DFT results

formula  theory  activation barrier from the separately adsorbed reactants [eV]
the reaction MoO2I2* + Si(CH3)3* → MoO2I* + SiI(CH3)3* on Mo(110)  RPBE//rev-vdW-DF2  2.01
cyclo[C(CHCH2)CHCHCHCHCH](ads) + O(ads) → cyclo[C(CHCH)CHCHCHCHCH](ads) + OH(ads) on Ru(0001)  RPBE//rev-vdW-DF2  1.53